Computed values

Q: What does r²SCAN give for Na2ZnSiS2Se2 (Fmm2) (+1.2% biaxial strain in the (010) plane)?
A: The low-frequency dielectric constant is 7.

Task: estimate the PBEsol+U result for CuAlTe2 (I-42d).
Answer: low-frequency dielectric constant 11

Task: estimate the PBEsol result for CsNaBr2 (R-3m) (at 3 GPa).
Answer: low-frequency dielectric constant 5

Q: What does r²SCAN give for Nb2MoO8 (P1, No. 1) ((001) plane strained biaxially by +1.6%)?
A: The low-frequency dielectric constant is 19.